Calculated properties

Crystal & System & Theory & Remark & Distance of the incident particle from the nearest target atom 0.8 fs into the simulation [Å] & Distance of the incident particle from the nearest target atom 5 fs into the simulation [Å] & Distance of the incident particle from the nearest target atom 9.2 fs into the simulation [Å] & Distance of the incident particle from the nearest target atom 13.5 fs into the simulation [Å] & Distance of the incident particle from the nearest target atom 17.9 fs into the simulation [Å] & Distance of the incident particle from the nearest target atom 23.2 fs into the simulation [Å] \\
\hline
bare Si(100) p(2x2) slab with tilted dimers & one impact of a neutral 50 eV Ar atom, incident at 0° to the surface normal, trajectory 1.31 Å and 0.90 Å from two Si atoms at 0.7 Å and 1.4 Å below the top respectively, 0 K slab, depth zero at the host's highest atom and increasing inward & r2SCAN molecular dynamics & one trajectory, not a mean & 3.77 & 3.17 & 2.59 & 2.07 & 1.66 & 1.49 \\